amorphous Si2N2O with 1.7 NH2, 3.4 OH and 3.4 NH per nm², etch step (*NH)2(*O)SiF + HCl(g) → (*NH)2SiClF + *OH (HCl breaking the Si-O back bond), at the Si that starts bonded to F at 1.59, O at 1.64, N at 1.69 and N at 1.71 Å, whose 1.64 Å bond breaks, 1.18 nm² cell
functional: r2SCAN+rVV10
remark: one patch of a glass that a learned potential made; one site of one small amorphous model; the surface is metastable, as it has a lower form
partial atomic charge (Hirshfeld) of the reacting Si in the transition structure: 0.52 e
partial atomic charge (Hirshfeld) of the reacting Cl in the transition structure: -0.19 e
partial atomic charge (Hirshfeld) of the reacting H in the transition structure: 0.17 e